cubic AuAg₇ in #225, platinum at the silver position (Pt_Ag) (next to 12 Ag), 1 in 28 by r2SCAN => substitution energy -0.08 eV
TlCl in Fm-3m, Mg substituting for Tl, 1 in 16 by PET-OMat-S (machine-learned potential) => substitution energy -0.79 eV
Li2SnGeS4 in Cm, Si substituting for Ge, 1 in 4 by HSE06 => substitution energy -1.04 eV
rhombohedral Pb₂ZrNbO₆ in #160, gold at the lead position (Au_Pb) (site 1 of 2), 1 in 8 by HSE06 (remark: doubtful) => substitution energy -1.25 eV
α-TeO₂, manganese at the tellurium position (Mn_Te), 1 in 16 by HSE06 (remark: doubtful: it includes the strain energy of another functional's geometry) => substitution energy -0.27 eV
orthorhombic PbO₂ in #62, gold at the lead position (Au_Pb), 1 in 8 by r2SCAN+rVV10 => substitution energy 3.76 eV
monoclinic Bi₃AsS₃ in #11, germanium at the arsenic position (Ge_As), 1 in 4 by SCAN+rVV10 (remark: doubtful: it includes the strain energy of another functional's geometry) => substitution energy 1.05 eV
monoclinic SnZnSeTe in #8, antimony at the selenium position (Sb_Se), 1 in 9 by HSE06 (remark: doubtful: it includes the strain energy of another functional's geometry) => substitution energy 1.72 eV
ScOBr, lutetium at the scandium position (Lu_Sc) in a sheet, 1 in 8 by MACE-MPA-0+D3(BJ) (machine-learned potential) => substitution energy -0.58 eV
A15 V₃Al, iridium at the aluminum position (Ir_Al), 1 in 8 by SOGGA (remark: doubtful: it includes the strain energy of another functional's geometry) => substitution energy -1.88 eV
CrB-type ZrSi, hafnium at the zirconium position (Hf_Zr), 1 in 12 by r2SCAN+SOC => substitution energy 0.28 eV
rhombohedral Ba₂LaTaO₆ in #148, yttrium at the barium position (Y_Ba), 1 in 8 by PBEsol => substitution energy 1.03 eV